At the r²SCAN+rVV10 level, MoN2F4 [P-1] (-0.8% uniaxial strain along [100]) (remark: without LO-TO splitting) shows a highest-frequency Γ mode without LO–TO splitting of 2417 cm^-1.

At the AM05 level, AgCu2Au3 [C2/m, monoclinic] (remark: doubtful: it includes the strain energy of another functional's geometry) shows an E_f of -0.03 eV per atom.

According to r2SCAN, W2Ti2CN [I-4m2, tetragonal] has an E_f of -0.63 eV per atom.

At the r2SCAN level, IrPd5Mo2 [Amm2, orthorhombic] shows a min. optical phonon freq. at Γ (imag. as negative) of 69.42 cm^-1.